{"compound": "Ag₈Al₁₅Cu₈S₃₂Tc", "space_group": "P4̄", "method": "r2SCAN", "net magnetic moment [μB per atom]": 0.00}
{"compound": "Na2TiN2", "space_group": "C2/c", "method": "r2SCAN", "net magnetic moment [μB per atom]": 0.00}
{"compound": "O₇SnV₂", "space_group": "P2₁", "method": "r2SCAN", "net magnetic moment [μB per atom]": 0.00}
{"compound": "RuPdAl2", "space_group": "Pmma", "method": "r2SCAN", "net magnetic moment [μB per atom]": 0.00}
{"compound": "H₃NdO₃", "space_group": "P6₃/m", "method": "r2SCAN", "remark": "4f moments left out", "net magnetic moment [μB per atom]": 0.00}
{"compound": "Ag₃As₆InO₂₄PbZn₄", "space_group": "C2", "method": "r2SCAN", "net magnetic moment [μB per atom]": 0.00}
{"compound": "Nd₂O₅Sr₂", "space_group": "R3̄m", "method": "r2SCAN", "remark": "4f moments left out", "net magnetic moment [μB per atom]": 0.00}
{"compound": "CTa", "space_group": "P6₃/mmc", "method": "r2SCAN", "net magnetic moment [μB per atom]": 0.00}
{"compound": "B₄K₂Mg₅N₈", "space_group": "C2/c", "method": "r2SCAN", "net magnetic moment [μB per atom]": 0.00}
{"compound": "Ba₂MgSnTe₄", "space_group": "P2/m", "method": "r2SCAN", "net magnetic moment [μB per atom]": 0.00}
{"compound": "BSe", "space_group": "C2/m", "method": "r²SCAN+rVV10", "net magnetic moment [μB per atom]": 0.00}
{"compound": "MgZn3S4", "space_group": "P-43m", "method": "r²SCAN+rVV10", "net magnetic moment [μB per atom]": 0.00}
{"compound": "AlB", "space_group": "R3m", "method": "r²SCAN+rVV10", "net magnetic moment [μB per atom]": 0.00}
{"compound": "KSc4SbAs2Te2", "space_group": "R-3m", "method": "r2SCAN", "net magnetic moment [μB per atom]": 0.00}
{"compound": "O₅Sr₃Tl₄", "space_group": "C2/m", "method": "r2SCAN", "net magnetic moment [μB per atom]": 0.00}
{"compound": "FO₄PSn", "space_group": "P4/n", "method": "r2SCAN", "net magnetic moment [μB per atom]": 0.00}